[r2SCAN+rVV10] vacuum-separated ZrO2 (-111) slab containing 6 cation layers and constructed from the monoclinic structure (space group P21/c), bare, defects per 44 Å²: 2 La on Zr and 1 V_O, dopant position: cation layer 2 (surface = 1) (remark: not checked against measurements; includes a move of the O vacancy to the surface; the k-mesh can miss a band edge): vacuum level on the side nearer the dopants minus the valence band edge energy = 6.82 eV, χ (surface far from the dopants) = 2.86 eV, calculated VBM–CBM gap (counting any surface states) = 3.98 eV
[LAK on r2SCAN geometries] a-InGaZnO (In:Ga:Zn = 5:1:6), In atom (bonded to 6 O; 2.67 Å from the defect) at interstitial H (charge +1; as a hydroxyl; nearest metals In at 2.4 Å, Zn at 2.5 Å, In at 2.6 Å, In at 2.7 Å and In at 3.0 Å) (remark: such values missed their lab check, which had only other elements; a learned potential made the glass): ¹¹⁵In nuclear quadrupole coupling constant (C_Q) = 236 MHz
[r2SCAN] Si3Ge in the P-4m2 structure with 3.12% substitution of Ge by Bi (3.8×10²⁰ cm⁻³), ordered alloy, neutral dopants in a periodic supercell, undoped r2SCAN lattice parameters, without SOC (remark: not checked against measurements; the Fermi level is uncertain; the sampled k-points may miss some valleys): height of the Fermi level above the conduction band bottom = 0.327 eV
[r2SCAN+rVV10] otherwise hydrogen-terminated Ge(110) surface, band of the scissor of BH2 bonded to Ge (one mode per cell) at the reacting site after the step BH3(g) → BH2* + H* (at two bonded surface atoms (bare Ge and bare Ge)), 1.4 nm² supercell (remark: the product may have lower forms): wave number (harmonic) = 1117 cm^-1, ω_harm (D in place of H) = 850 cm^-1
[HSE06] polar orthorhombic ZrO2 (space group Pca2_1) with 3.12% of the cations replaced by La and 1.56% of the anions replaced by H, zero pressure, one Zr31LaO63H SQS (remark: not checked against measurements): mean optical dielectric constant = 4.68
[r2SCAN+rVV10//rev-vdW-DF2] reaction SiH3N(CH3)2* → N(CH3)2* + SiH3* on Si-terminated Mo3Si(110) precovered with 3.7 PF3 per nm², 1.35 nm² surface supercell (remark: the same calculation in rev-vdW-DF2 missed its lab check on clean surfaces' barriers): transition-state energy relative to the gas-phase reactant = -0.09 eV, transition-state energy relative to that on the clean surface, both referenced to the gas phase = 0.72 eV
[r2SCAN ΔSCF] a-InGaZnO (In:Ga:Zn = 3:1:2), nearest metal to an H on metal at interstitial H (charge -1) (remark: not checked against measurements; a learned potential made the glass; without the cell's charged background, about 0.2 eV higher per unit of positive charge; some sites aren't minima in HSE06; some sites include a lasting rearrangement of the glass; most sites probably have a lower form): average Ga 2p binding energy shift for 5 sites occupied by Ga, with respect to the Ga average in the defect-free film = -0.04 eV, ΔEB(Ga 2p) relative to the Ga average in the defect-free film (minimum of 5 Ga sites) = -0.31 eV, Ga 2p chemical shift with respect to the average Ga 2p binding energy in the defect-free film, highest of 5 sites where that atom is gallium = 0.20 eV, average Zn 2p binding energy shift for 13 sites occupied by Zn, with respect to the Zn average in the defect-free film = 0.05 eV, ΔEB(Zn 2p) relative to the Zn average in the defect-free film (minimum of 13 Zn sites) = -0.36 eV, Zn 2p chemical shift with respect to the average Zn 2p binding energy in the defect-free film, highest of 13 sites where that atom is zinc = 0.53 eV
[G0W0@ωB97X-D3(BJ)//ωB97X-D3(BJ)] gaseous Hf(NMe2)3(OAc), name: (acetato)tris(dimethylamido)hafnium (remark: not checked against measurements): ionisation energy of occupied level 1, counted from the highest, degenerate levels grouped = 7.8 eV, ionisation energy of occupied level 2, counted from the highest, degenerate levels grouped = 8.3 eV, ionisation energy of occupied level 3, counted from the highest, degenerate levels grouped = 10.8 eV, ionisation energy of occupied level 4, counted from the highest, degenerate levels grouped = 11.1 eV, ionisation energy of occupied level 5, counted from the highest, degenerate levels grouped = 11.4 eV, ionisation energy of occupied level 6, counted from the highest, degenerate levels grouped = 11.4 eV
[r2SCAN] La on Al's site in a stack of amorphous Al2O3 between Ru(0001) electrodes, 4.1 Å from the electrode's outer plane at interface 1, in the amorphous Al2O3, at a site bonded to 5 O, 10.5×10¹³ per cm² (remark: one site in one model; the defect moves or rebonds away from this site): number of electrons the electrode gains from the defect, from Bader analysis = 0.01, Bader partial charge of La = 2.17 e, nearest-neighbour distance of the La atom (La–O) = 2.290 angstrom
[transition-state theory on RPBE//r2SCAN+rVV10] α-cristobalite SiO2(101) with 4.9 Cl per nm², etch step (*O)2SiCl2 + HF(g) → (*O)SiCl2F + *OH (HF breaking the Si-O back bond; once the site has reacted with 1 HCl), 1.63 nm² cell (remark: r2SCAN+rVV10 missed its lab check on barriers): log10 reaction rate (s⁻¹ per free site, from gas, 1 Torr, 25 °C) = -23.7, log10 reaction rate (s⁻¹ per free site, from gas, 1 Torr, 250 °C) = -12.6, log10 reaction rate (s⁻¹ per free site, from gas, 1 Torr, 600 °C) = -6.7
[r2SCAN with half a core hole] amorphous ternary oxide containing gallium and zinc in a mole ratio of 2 to 1, random O atom, non-defective (remark: such values missed their lab check; a learned potential made the glass): 1σ scatter in the centre of gravity of the oxygen K-edge absorption among 64 sites = 0.22 eV, E_centroid (O K-edge XAS, 528–548 eV, 1 eV broadening, calibrated to expt. ZnO peak, avg. of the 30 sites bonded to 2 Ga + 1 Zn) = 539.19 eV, E_centroid (O K-edge XAS, 528–548 eV, 1 eV broadening, calibrated to expt. ZnO peak, avg. of the 4 sites bonded to 2 Ga + 2 Zn) = 539.20 eV, normalized first moment of the O K-edge absorption spectrum over 528–548 eV (1 eV broadening, calibrated to the measured ZnO peak, 18-site average for O bound to 3 Ga) = 539.36 eV, E_centroid (O K-edge XAS, 528–548 eV, 1 eV broadening, calibrated to expt. ZnO peak, avg. of the 7 sites bonded to 1 Ga + 2 Zn) = 539.06 eV, E_centroid (O K-edge XAS, 528–548 eV, 1 eV broadening, calibrated to expt. ZnO peak, avg. of the 4 sites bonded to 1 Ga + 3 Zn) = 539.04 eV
[r2SCAN+rVV10] (2×1)-reconstructed Si0.5Ge0.5(100) surface with each dimer atom terminated by one hydrogen atom, etch step (*Ge)2(*SiH)Ge• + HBr(g) → (*Ge)2(*SiH)GeBr + H(g) (the dangling bond taking Br from HBr), 1.22 nm² supercell (remark: this method missed its lab check on barriers; a lower path may exist; no saddle was found; one random arrangement of the alloy; semilocal DFT tends to lower or remove radicals' barriers): barrier height ΔE‡ above the adsorbed pre-reaction complex = 0.87 eV
[PW6B95-D3(BJ)//ωB97X-D3(BJ)] an intermediate of the gas-phase silylation Pt(CH3)2(cod) + Si2Cl6 → Pt(SiCl3)(CH3)(cod) + SiCl3CH3, singlet, whose only reacting bonds are the old Pt-C and the new Pt-Si; cod: 1,5-cyclooctadiene (remark: not checked against measurements): enthalpy relative to the separated reactants at 298 K = -82.1 kJ/mol
[HSE06-D3(BJ)//r2SCAN+rVV10] SnF4(001) surface, reaction Sn(dmae)3* + F* → Sn vacancy + SnF(dmae)3(g) (dmae = 2-dimethylaminoethoxide) at a top Sn atom (originally bonded to 6 F), surface unit cell of 1.65 nm² (remark: not checked against measurements; a state may be metastable; crowded by its periodic images): energy required for desorption of the etch product = 4.70 eV
[rev-vdW-DF2//r2SCAN+rVV10] clean Ge(001)-(2×1), reaction Bi (adatom) + Ge (top layer) → Bi (top layer) + Ge (adatom) (incorporation of an adatom), surface cell area 2.56 nm² (remark: not checked against measurements): ΔE of incorporation (negative = energetically favorable) = -0.25 eV
[TASK] B interstitial near the amorphous Al2O3/amorphous InGa3Zn2O8 interface, 1.4 Å into the amorphous InGa3Zn2O8 from interface 2, bonded to 4 O at charge +3, bonded to 1 Ga + 2 O at charge +1 (remark: one site in one model; shallow levels aren't counted; includes a wider rearrangement of the stack; the defect moves or rebonds away from this site; its depth differs with its charge): q(EF = E_VBM), a-InGa3Zn2O8 = 3 e, stable charge state at the CBM of amorphous InGa3Zn2O8 = 1 e
[r2SCAN] amorphous ternary oxide containing indium and gallium in a mole ratio of 1 to 5, Ga atom (bonded to 5 O; 2.48 Å from the defect) at an O vacancy (charge +2; the missing O was bonded to 3 Ga; nearest metals Ga at 1.8 Å, Ga at 2.0 Å, Ga at 2.3 Å, Ga at 2.5 Å and Ga at 3.2 Å) (remark: such values missed their lab check; a learned potential made the glass; includes a lasting rearrangement of the glass): C_Q (e²qQ/h) of ⁷¹Ga = 22.5 MHz, electric-field-gradient (EFG) asymmetry η = 0.28
[rev-vdW-DF2] cleavage of SiCl4* into SiCl3* + Cl* on a tetragonal MoSi2(112) slab terminated by Si and pre-covered by 1.8 C6H6 per nm², 1.65 nm² surface supercell (remark: this method missed its lab check on clean surfaces' barriers; the clean surface's cell may differ in width): transition-state energy relative to that on the clean surface, both referenced to the gas phase = -0.30 eV
[r2SCAN] a-InGaZnO (In:Ga:Zn = 3:1:1), O atom (bonded to 3 In and 1 Zn; 3.26 Å from the defect) at an O vacancy with one H 2.8 Å away (charge -1; as H on metal; the missing O was bonded to 3 In; the metals nearest to the vacant site are In at 1.6 Å, In at 1.8 Å, In at 2.3 Å, In at 3.2 Å and Ga at 3.6 Å) (remark: such values missed their lab check; a learned potential made the glass; it may ionize in a larger cell; metals trap two of the electrons, and in HSE06 such forms are almost never as stable as charge +1): ¹⁷O quadrupole coupling constant (C_Q) = 2.39 MHz, electric-field-gradient (EFG) asymmetry η = 0.14
[r2SCAN] amorphous ternary oxide containing indium and gallium in a mole ratio of 1 to 2, 13 O atoms (those within 4 Å of the defect) at an O vacancy (charge +2; the missing O was bonded to 2 In and 1 Ga; nearest metals In at 2.1 Å, Ga at 2.2 Å, In at 2.5 Å, In at 2.9 Å and In at 3.1 Å) (remark: not checked against measurements; a learned potential made the glass; includes a lasting rearrangement of the glass; without the cell's charged background, about 0.2 eV higher per unit of positive charge): mean O 1s binding energy shift in the initial-state approximation, relative to the same atoms without the defect = 0.14 eV
[r2SCAN] monoclinic hafnia, point defect W_i, M_tot = 1 μ_B at q = -1, M_tot = 0 μ_B at q = -2 (remark: such energies were too low in their lab check): vertical optical ionization energy, electron to the conduction band, initial charge state -2 = 1.02 eV
[PBEsol with a finer k-mesh on r2SCAN+rVV10 geometries] ferroelectric Pca2_1 Hf0.5Zr0.5O2(001) film sandwiched between Mo(110) electrodes under short-circuit conditions, 8 cation planes thick, ordered alloy, bcc Mo strained to fit the film, abrupt single-domain model, polarization counted from cubic fluorite, with Zr in place of all the outermost cations at its top interface, polarized toward the top interface (remark: the same calculation in HSE06 missed its lab check): Φn (P pointing away from the interface) = 1.42 eV, n-type SBH (polarization into the interface) = 1.93 eV, p-type Schottky barrier with polarisation pointing away from the interface = 2.64 eV, hole barrier height for polarization directed toward the interface = 2.12 eV
[BEEF-vdW on rev-vdW-DF2 geometries] (0001) face of bare ruthenium, ordered monolayer of the amine C10H6F17N (R-NH2 → RNH2*, R = 1H,1H,2H,2H-perfluorodecyl), packing density 2.27 molecules/nm², 1 per supercell (remark: this kind of calculation missed its lab check; such changes were mostly too negative): change in work function after coating (Δφ) = -0.98 eV
[HSE06 ΔSCF] non-crystalline Al2O3 layer over a non-crystalline SiO2 underlayer, Al atom (bonded to 4 O at 1.75 to 1.84 Å; 3.0 Å from the defect's centre; 5.4 Å into the amorphous Al2O3 from the interface) at an O vacancy (charge +2; 5.2 Å into the amorphous Al2O3 from the interface) in a stack (remark: atoms' shifts narrowly missed their lab check; one small model of the interface; includes a wider rearrangement of the stack; the frozen core made Al's shifts 12% off in test molecules): Al 2p chemical shift relative to the same atom in the absence of the defect = 0.35 eV
[harmonic transition-state theory on r2SCAN+rVV10//rev-vdW-DF2] reaction Ta(NH3)Cp(CO)2* → Ta(NH2)Cp(CO)2* + H* on N-terminated ε-TaN(10-11) (remark: the same calculation in rev-vdW-DF2 missed its lab check on barriers): log10 of the reverse rate coefficient in s⁻¹ per surface site at 300 °C, for unit coverages of the reacting species = -5.8
[r2SCAN+rVV10] single P adatom on bare CoSi2(111), ending in a Si-Co-Si trilayer: closest Si separation at the energetically most favourable adsorption site = 2.18 angstrom, adatom height at the lowest-energy site, relative to the outermost atom of the clean surface = 1.06 angstrom, Bader charge at the preferred adsorption site = -0.66 e, adatom spin moment magnitude (Hirshfeld) at the preferred adsorption site = 0.00 Bohr magnetons
[DD-PBE0 on HSE06 geometries] diamond cubic silicon in Fd-3m, No. 227, Pt_Si-Na_i, charge 0, spin 1/2, about C1 symmetry, nucleus: Pt with 4 Si at 2.32 to 2.38 Å and 1 Na at 2.67 Å, part of the defect and with the most spin (remark: transition-metal guests' couplings missed their lab check; the ground state is unsure; the orbital term is left out, and may be large): ¹⁹⁵Pt dipolar hyperfine constant A_dip (A∥ = A_iso + 2A_dip) = 213 MHz
[dielectric-dependent r2SCAN hybrid on r2SCAN geometries] gallium(III) arsenide in F-43m, No. 216, Cd substituting for Ga at the As core of a 90° Shockley partial, Burgers vector 1/6⟨112⟩, line along ⟨110⟩, glide plane (111), core structure: glide set, with the double-period reconstruction, one defect per 16.0 Å of line (remark: the same calculation in r2SCAN missed its lab check in Si; includes the potential of a charged line, which depends on the cell): dislocation binding energy of the defect with charge -1, positive if attractive = 0.75 eV
[PBEsol ΔSCF on r2SCAN+rVV10 geometries] clean (0001) surface of cobalt, O atom (bonded to H and O, and to Co of the surface) of intact adsorbed H2O2, adsorbate coverage of 1.19 per nm² (remark: at best metastable, as a reacted form is lower): O 1s BE (vs. EF, one-point calibration to experiment) = 532.90 eV
[RPBE//r2SCAN+rVV10] bare RuO2(110), reaction WF6 → WF5* + F* (dissociative adsorption), 1.18 nm² cell (remark: not checked against measurements; its electronic state is in doubt; r2SCAN+rVV10's magnetism here may be an artefact): adsorption energy of the reactant before it reacts (negative values mean binding) = 0.21 eV, ΔE_rxn from the separated reactants to the product = -0.54 eV, E_rxn at the most stable site found (product vs. separated reactants) = -0.69 eV
[r2SCAN+rVV10] non-polar orthorhombic (Pbcn) HfO2 with Al on 6.25% of the cation sites and Ta on 6.25% of the cation sites, clamped to the polar phase's (001) plane at 0% biaxial strain, in its own lowest orientation, one quasi-random Hf28Al2Ta2O64 cell (remark: not checked against measurements): ΔE relative to the polar Pca2_1 film = 54.0 meV per formula unit
[optB88-vdW//rev-vdW-DF2] surface reaction HCOOH* → COOH* + H* over Mo(110) in the presence of 2.3 adsorbed acac groups per nm², 1.75 nm² cell, acac: acetylacetonate (remark: not checked against measurements; the layer has a lower arrangement that the search missed): surface reaction energy ΔE, each adsorbate in its own cell = -0.25 eV